HSE06 on r2SCAN geometries gives an O atom (bonded to 2 In and 1 Ga; 3.16 Å from the defect) at an O vacancy (charge +2; the missing O was bonded to 2 In and 2 Ga; nearest metals Ga at 2.0 Å, In at 2.4 Å, In at 3.0 Å, Ga at 3.1 Å and In at 3.3 Å) in amorphous oxide of In and Ga in the atomic ratio 1:5 (remark: such values missed their lab check; a learned potential made the glass; includes a lasting rearrangement of the glass) a quadrupole coupling C_Q of ¹⁷O of 4.99 MHz. r2SCAN gives an O atom (bonded to 2 In and 1 Ga; 3.04 Å from the defect) at an O vacancy (charge 0; the missing O was bonded to 2 Ga and 1 Zn; nearest metals Ga at 1.4 Å, Ga at 1.5 Å, Zn at 2.8 Å, In at 2.9 Å and In at 3.4 Å) in amorphous-phase InGaZnO4 (remark: such values missed their lab check; a learned potential made the glass; includes a lasting rearrangement of the glass) a quadrupole coupling C_Q of ¹⁷O of -5.06 MHz and a field-gradient asymmetry η of 0.66. r2SCAN gives an O atom (bonded to 2 In, 1 Ga and 1 Zn; 3.38 Å from the defect) at interstitial H (charge -1; as H on metal; nearest metals Ga at 1.6 Å, In at 2.7 Å, Zn at 2.8 Å, In at 3.1 Å and Ga at 3.5 Å) in amorphous In-Ga-Zn oxide (In:Ga:Zn = 2:2:1) (remark: such values missed their lab check; a learned potential made the glass; usually not the lowest form at this charge; includes a lasting rearrangement of the glass) a quadrupole coupling C_Q of ¹⁷O of -2.52 MHz and a field-gradient asymmetry η of 0.74. r2SCAN gives an O atom (bonded to 3 Ga; 3.62 Å from the defect) at interstitial H (charge -1; as a hydroxyl; nearest metals Ga at 2.4 Å, Ga at 2.4 Å, Ga at 2.8 Å, Ga at 3.0 Å and Ga at 3.3 Å) in amorphous-phase Ga2O3 (remark: such values missed their lab check; a learned potential made the glass; metals trap two of the electrons, and in HSE06 such forms are almost never as stable as charge +1; includes a lasting rearrangement of the glass) a quadrupole coupling C_Q of ¹⁷O of 5.68 MHz and a field-gradient asymmetry η of 0.39.